Ba₁₅CdPt₈O₂₄ (space group Pm, no. 6) by DFT-r2SCAN -> computed band gap with spin-orbit coupling 0.73 eV
K₂₄Mg₃AlI₃₂ (space group Fm3̄m, no. 225) by DFT-HSE06 -> computed band gap with spin-orbit coupling 1.42 eV
Ag₃₂Cu₁₅Ge₂O₄(PO₄)₁₅ (space group P1, no. 1) by DFT-HSE06 -> computed band gap with spin-orbit coupling 0.88 eV
K24AgBi7Cl48 (space group P-1) by HSEsol -> computed band gap with spin-orbit coupling 1.14 eV, density 2.81 g/cm³, energy above competing phases 14 meV/atom
Li₁₂AuZr₄Nb₃Te₈O₄₈ (space group P1, no. 1) by r²SCANh -> computed band gap with spin-orbit coupling 2.38 eV, density 5.45 g/cm³, energy above competing phases 38 meV/atom
Bi7As9O24 (space group P1) by DFT-HSE06 -> computed band gap with spin-orbit coupling 3.45 eV
Ag₈PbMg₁₆HgGa₆S₃₂ (space group P4̄2m, no. 111) by r²SCANh -> computed band gap with spin-orbit coupling 1.52 eV, density 3.57 g/cm³, energy above competing phases 37 meV/atom
Zn₃Be₈GaTe₁₂ (space group P1, no. 1) by r²SCANh -> computed band gap with spin-orbit coupling 1.47 eV, density 5.24 g/cm³, energy above competing phases 59 meV/atom